DFT results

| crystal | space group | theory | remark | result |
|---|---|---|---|---|
| trigonal Hf3W3C4Si2 | P3m1 | MACE-MPA-0 (machine-learned potential) | - | arithmetic mean of the Voigt and Reuss shear moduli 115.7 GPa; polycrystalline Young's modulus (Hill) 296.3 GPa; elastic stiffness c11 363.7 GPa; elastic stiffness c12 150.8 GPa; elastic stiffness c13 163.1 GPa; elastic stiffness c33 339.1 GPa |
| monoclinic Sn2Si5C | Pm | PET-OMat-S (machine-learned potential) | - | arithmetic mean of the Voigt and Reuss shear moduli 41.40 GPa; polycrystalline Young's modulus (Hill) 105.6 GPa; highest phonon frequency at q = 0 for the cell used in the calculation 636.5 cm⁻¹; Poisson's ratio νH in the Hill approximation 0.275; Vickers hardness HV from an empirical formula 6.251 GPa; longitudinal sound velocity vl (polycrystalline) 5.870 km/s |
| trigonal Mn6Fe3CoGe6 | P312 | MACE-MPA-0 (machine-learned potential) | - | arithmetic mean of the Voigt and Reuss shear moduli 58.74 GPa; polycrystalline Young's modulus (Hill) 148.2 GPa; highest phonon frequency at q = 0 for the cell used in the calculation 310.2 cm⁻¹; enthalpy of mixing ΔH_mix from the P63/mcm end members Mn3Fe2Ge3 and Mn3Co2Ge3 1.580 meV/atom; Poisson's ratio νH in the Hill approximation 0.261; longitudinal sound velocity vl (polycrystalline) 4.833 km/s |
| triclinic ordered Cs1.5Rb0.5Cd2OSe2 | P1 | SevenNet-0 (machine-learned potential) | - | arithmetic mean of the Voigt and Reuss shear moduli 10.05 GPa; polycrystalline Young's modulus (Hill) 25.98 GPa; highest phonon frequency at q = 0 for the cell used in the calculation 475.3 cm⁻¹; enthalpy of mixing ΔH_mix from the C2/m end members Cs2Cd2OSe2 and Rb2Cd2OSe2 1.097 meV/atom; Poisson's ratio νH in the Hill approximation 0.293; longitudinal sound velocity vl (polycrystalline) 2.640 km/s |
| tetragonal SrIr2Si2 | I4/mmm | PET-OMat-S (machine-learned potential) | - | arithmetic mean of the Voigt and Reuss shear moduli 80.98 GPa; polycrystalline Young's modulus (Hill) 193.3 GPa; elastic stiffness c11 263.5 GPa; elastic stiffness c12 96.03 GPa; elastic stiffness c13 55.03 GPa; elastic stiffness c33 110.5 GPa |
| monoclinic Al3BAs3P | Cm | DFT-PBEsol | - | arithmetic mean of the Voigt and Reuss shear moduli 49.55 GPa; polycrystalline Young's modulus (Hill) 124.6 GPa; highest phonon frequency at q = 0 for the cell used in the calculation 668.1 cm⁻¹; enthalpy of mixing ΔH_mix from the Cm end members Al3BAs4 and Al3BP4 -14.33 meV/atom; Poisson's ratio νH in the Hill approximation 0.258; Vickers hardness HV from an empirical formula 7.482 GPa |
| tetragonal HfNbPd | P4/nmm | MACE-MPA-0 (machine-learned potential) | - | arithmetic mean of the Voigt and Reuss shear moduli 55.05 GPa; polycrystalline Young's modulus (Hill) 145.4 GPa; elastic stiffness c11 190.2 GPa; elastic stiffness c12 112.6 GPa; elastic stiffness c13 97.71 GPa; elastic stiffness c33 218.4 GPa |
| monoclinic Ag8CuSn2 | C2/m | PET-OMat-S (machine-learned potential) | - | arithmetic mean of the Voigt and Reuss shear moduli 14.99 GPa; polycrystalline Young's modulus (Hill) 42.36 GPa; highest phonon frequency at q = 0 for the cell used in the calculation 142.9 cm⁻¹; Poisson's ratio νH in the Hill approximation 0.413; longitudinal sound velocity vl (polycrystalline) 3.251 km/s; aggregate shear-wave velocity VS 1.253 km/s |
| CsNaCuP | P21/m | MACE-MPA-0 (machine-learned potential) | - | arithmetic mean of the Voigt and Reuss shear moduli 9.00 GPa; polycrystalline Young's modulus (Hill) 23.63 GPa; Poisson's ratio νH in the Hill approximation 0.313; longitudinal sound velocity vl (polycrystalline) 3.023 km/s; aggregate shear-wave velocity VS 1.577 km/s; elastic Debye temperature θD 171.5 K |
| hexagonal ordered Ta0.5Nb0.5Pd3 | P-6m2 | PET-OMat-S (machine-learned potential) | - | arithmetic mean of the Voigt and Reuss shear moduli 82.05 GPa; polycrystalline Young's modulus (Hill) 216.8 GPa; highest phonon frequency at q = 0 for the cell used in the calculation 223.6 cm⁻¹; enthalpy of mixing ΔH_mix from the P63/mmc end members NbPd3 and TaPd3 0.331 meV/atom; Poisson's ratio νH in the Hill approximation 0.321; longitudinal sound velocity vl (polycrystalline) 5.059 km/s |
| Ni2AgAl3 | P4/mmm | MACE-MPA-0 (machine-learned potential) | - | arithmetic mean of the Voigt and Reuss shear moduli 48.41 GPa; polycrystalline Young's modulus (Hill) 128.7 GPa; elastic stiffness c11 185.5 GPa; elastic stiffness c12 101.6 GPa; elastic stiffness c13 101.5 GPa; elastic stiffness c33 154.3 GPa |
| monoclinic ordered In0.25Al0.625Ga0.125P0.75Sb0.25 | Pm | PET-OMAD-S (machine-learned potential) | - | arithmetic mean of the Voigt and Reuss shear moduli 32.20 GPa; polycrystalline Young's modulus (Hill) 83.44 GPa; highest phonon frequency at q = 0 for the cell used in the calculation 426.9 cm⁻¹; enthalpy of mixing ΔH_mix from the R3m end members InAl3P3Sb and InGa3P3Sb -11.50 meV/atom; Poisson's ratio νH in the Hill approximation 0.296; Vickers hardness HV from an empirical formula 4.862 GPa |
| NiCuAl2 | R3m | EAM (force field) | doubtful: it relaxed to a cell whose proportions differ from the given one's by over 8% | arithmetic mean of the Voigt and Reuss shear moduli 29.88 GPa; polycrystalline Young's modulus (Hill) 79.81 GPa; elastic stiffness c11 120.4 GPa; elastic stiffness c12 57.88 GPa; elastic stiffness c13 56.13 GPa; elastic stiffness c33 150.1 GPa |
| rhombohedral ordered Zn0.75Cd0.25S0.25Te0.75 | R3m | PET-OMat-S (machine-learned potential) | - | arithmetic mean of the Voigt and Reuss shear moduli 19.93 GPa; polycrystalline Young's modulus (Hill) 52.08 GPa; highest phonon frequency at q = 0 for the cell used in the calculation 238.0 cm⁻¹; enthalpy of mixing ΔH_mix from the P-43m end members Cd4STe3 and Zn4STe3 9.258 meV/atom; Poisson's ratio νH in the Hill approximation 0.307; longitudinal sound velocity vl (polycrystalline) 3.691 km/s |
| orthorhombic ZrNiIr | Imma | PET-OMat-S (machine-learned potential) | - | arithmetic mean of the Voigt and Reuss shear moduli 85.81 GPa; polycrystalline Young's modulus (Hill) 225.3 GPa; highest phonon frequency at q = 0 for the cell used in the calculation 314.7 cm⁻¹; Poisson's ratio νH in the Hill approximation 0.313; longitudinal sound velocity vl (polycrystalline) 5.073 km/s; aggregate shear-wave velocity VS 2.648 km/s |
| cubic Fe12Co3Ni | Pm-3m | EAM (force field) | - | arithmetic mean of the Voigt and Reuss shear moduli 72.20 GPa; polycrystalline Young's modulus (Hill) 190.3 GPa; highest phonon frequency at q = 0 for the cell used in the calculation 316.1 cm⁻¹; enthalpy of mixing ΔH_mix from the Fm-3m end members Fe3Co and Fe3Ni 0.076 meV/atom; Poisson's ratio νH in the Hill approximation 0.318; longitudinal sound velocity vl (polycrystalline) 5.773 km/s |
| PtAuAg2 | C2/m | EAM (force field) | - | arithmetic mean of the Voigt and Reuss shear moduli 41.19 GPa; polycrystalline Young's modulus (Hill) 113.5 GPa; Poisson's ratio νH in the Hill approximation 0.378; longitudinal sound velocity vl (polycrystalline) 3.643 km/s; aggregate shear-wave velocity VS 1.616 km/s; elastic Debye temperature θD 215.5 K |
| rhombohedral CoPtGe4 | R-3m | PET-OMat-S (machine-learned potential) | - | arithmetic mean of the Voigt and Reuss shear moduli 31.70 GPa; polycrystalline Young's modulus (Hill) 87.34 GPa; elastic stiffness c11 157.1 GPa; elastic stiffness c12 92.82 GPa; elastic stiffness c13 103.6 GPa; elastic stiffness c33 155.8 GPa |
| Nb12Al5SiC6 | P-62m | MACE-MPA-0 (machine-learned potential) | - | arithmetic mean of the Voigt and Reuss shear moduli 90.13 GPa; polycrystalline Young's modulus (Hill) 229.1 GPa; highest phonon frequency at q = 0 for the cell used in the calculation 575.5 cm⁻¹; enthalpy of mixing ΔH_mix from the P63/mmc end members Nb2AlC and Nb2SiC 8.982 meV/atom; Poisson's ratio νH in the Hill approximation 0.271; longitudinal sound velocity vl (polycrystalline) 6.698 km/s |
| Ca3NiAl3Si2 | P-62m | DFT-PBEsol | - | arithmetic mean of the Voigt and Reuss shear moduli 58.85 GPa; polycrystalline Young's modulus (Hill) 139.4 GPa; elastic stiffness c11 140.3 GPa; elastic stiffness c12 31.87 GPa; elastic stiffness c13 44.98 GPa; elastic stiffness c33 139.3 GPa |
| HfFe2Ni3 | Imm2 | PET-OMat-S (machine-learned potential) | - | arithmetic mean of the Voigt and Reuss shear moduli 70.93 GPa; polycrystalline Young's modulus (Hill) 184.9 GPa; highest phonon frequency at q = 0 for the cell used in the calculation 376.8 cm⁻¹; enthalpy of mixing ΔH_mix from the F-43m end members HfFe5 and HfNi5 51.30 meV/atom; Poisson's ratio νH in the Hill approximation 0.304; longitudinal sound velocity vl (polycrystalline) 4.994 km/s |
| orthorhombic Ni5Si | Cmmm | DFT-r2SCAN | doubtful | arithmetic mean of the Voigt and Reuss shear moduli 100.0 GPa; polycrystalline Young's modulus (Hill) 261.9 GPa; Poisson's ratio νH in the Hill approximation 0.309; longitudinal sound velocity vl (polycrystalline) 6.522 km/s; aggregate shear-wave velocity VS 3.426 km/s; elastic Debye temperature θD 521.8 K |
| Ga5P3As2 | Imm2 | MACE-MPA-0 (machine-learned potential) | - | arithmetic mean of the Voigt and Reuss shear moduli 41.34 GPa; polycrystalline Young's modulus (Hill) 105.2 GPa; Poisson's ratio νH in the Hill approximation 0.272; Vickers hardness HV from an empirical formula 6.243 GPa; longitudinal sound velocity vl (polycrystalline) 5.427 km/s; aggregate shear-wave velocity VS 3.038 km/s |
| Mg2La8In | C2/m | PET-OMat-S (machine-learned potential) | - | arithmetic mean of the Voigt and Reuss shear moduli 14.23 GPa; polycrystalline Young's modulus (Hill) 36.82 GPa; Poisson's ratio νH in the Hill approximation 0.294; longitudinal sound velocity vl (polycrystalline) 2.947 km/s; aggregate shear-wave velocity VS 1.592 km/s; elastic Debye temperature θD 162.8 K |